formula & system & theory & remark & result \\
\hline
cleavage of the Si–F bond in the Si(SiH3)3–F cluster model of halogen-etched silicon by OH⁻ in aqueous solution & 1 further explicit water, etchant at 1 mol/L, associative path & LC-ωPBE-D3(BJ)/SMD//B3LYP-D4 & this method missed its lab check; no saddle was found, so a constrained structure stands in for it; with so few waters the separated reactants lie too high, so the etchant seems too reactive & Gibbs energy of the first transition state relative to the separated reactants (Si-O forms and H transfer, 25 °C) 31.8 kJ/mol \\
the aqueous cleavage of the Si-Si bond of Si(SiH3)F2-SiH3 (a cluster model of silicon) by H2F3⁻ & 3 further explicit waters, etchant at 1 mol/L, associative path & ωB97M-V/SMD//B3LYP-D4 & this method missed its lab check; no saddle was found, so a constrained structure stands in for it & Gibbs energy of the first transition state relative to the separated reactants (Si-F forms and H transfer, 25 °C) 29.2 kJ/mol; Gibbs energy of the second transition state relative to the separated reactants (Si-Si breaks, 25 °C) 60.6 kJ/mol \\